Computed values

Compound, Symmetry, System, Theory, Result
TaPd2Pt, P4/mmm, -, HISS, density of states within about 0.2 eV of the Fermi energy 0.906 states/eV per atom; avg. Fermi velocity v_F 3.090 10⁵ m/s
LuSc2N, R-3m, -, DFT (r2SCAN), "density of states within about 0.2 eV of the Fermi energy 1.234 states/eV per atom; avg. Fermi velocity v_F 1.716 10⁵ m/s; free-carrier plasma energy averaged over all directions 2.856 eV; unscreened plasma energy in the basal plane 2.679 eV; Drude plasma frequency for light polarized along c 3.181 eV; product of resistivity and electron mean free path, averaged over directions 13.28 10⁻¹⁶ Ω m²"
ScZr4TaSi4, P4/m, -, WC, density of states within about 0.2 eV of the Fermi energy 0.806 states/eV per atom
MoGeSi, F222, -, DFT (r2SCAN), "density of states within about 0.2 eV of the Fermi energy 0.247 states/eV per atom; free-carrier plasma energy averaged over all directions 1.910 eV; product of resistivity and electron mean free path, averaged over directions 51.26 10⁻¹⁶ Ω m²"
TiNiSi4, R-3m, -0.75% [11-20] uniaxial strain, DFT (r2SCAN), density of states within about 0.2 eV of the Fermi energy 0.323 states/eV per atom; strain-induced change in total energy 0.466 meV atom⁻¹; uniaxial stress (tension positive) -1.338 GPa
Ta2W4Mo, R-3m, -, DFT (PBEsol), density of states within about 0.2 eV of the Fermi energy 0.395 states/eV per atom; Voigt–Reuss–Hill shear modulus 126.7 GPa; Hill-averaged Young's modulus 330.8 GPa; single-crystal elastic constant C11 453.5 GPa; single-crystal elastic constant C12 195.5 GPa; single-crystal elastic constant C13 211.7 GPa
Ir2PdGa3, P4/mmm, shear strain of +4.5% between the [100] and [001] directions, v2-sregTM, density of states within about 0.2 eV of the Fermi energy 0.233 states/eV per atom
rhombohedral nickel carbide, -, -1% [11-20] uniaxial strain, r²SCAN+rVV10, density of states within about 0.2 eV of the Fermi energy 0.623 states/eV per atom; strain-induced change in total energy 0.499 meV atom⁻¹; uniaxial stress (tension positive) -1.652 GPa
LaGe (lanthanum monogermanide), Pnma, -, DFT (r2SCAN), density of states within about 0.2 eV of the Fermi energy 0.775 states/eV per atom
Hf2Zn2Sn, Cmmm, -, r²SCAN+rVV10+SOC, density of states within about 0.2 eV of the Fermi energy 0.435 states/eV per atom
BaNbRhAs2, I-4m2, -, hybrid DFT (HSE06), density of states within about 0.2 eV of the Fermi energy 0.398 states/eV per atom
In3P2As, P-3m1, -1% [0001] uniaxial strain, DFT (LDA), density of states within about 0.2 eV of the Fermi energy 0.490 states/eV per atom
CdPt2In, Pmm2, -, BEEF-vdW, density of states within about 0.2 eV of the Fermi energy 0.291 states/eV per atom; avg. Fermi velocity v_F 10.58 10⁵ m/s
Ca2AgIn, P4/mmm, -, r²SCAN+SOC, density of states within about 0.2 eV of the Fermi energy 0.614 states/eV per atom
D022 niobium trialuminide, -, -0.8% isotropic strain within the (110) plane, DFT (PBEsol), density of states within about 0.2 eV of the Fermi energy 0.160 states/eV per atom; avg. Fermi velocity v_F 2.920 10⁵ m/s; strain-induced change in total energy 2.183 meV atom⁻¹; avg. in-plane stress (+ = tension) -2.844 GPa
SrMgCu2Si2, P-3m1, -, DFT (PBEsol), density of states within about 0.2 eV of the Fermi energy 0.397 states/eV per atom; Voigt–Reuss–Hill shear modulus 52.03 GPa; Hill-averaged Young's modulus 127.4 GPa; single-crystal elastic constant C11 181.8 GPa; single-crystal elastic constant C12 46.44 GPa; single-crystal elastic constant C13 37.33 GPa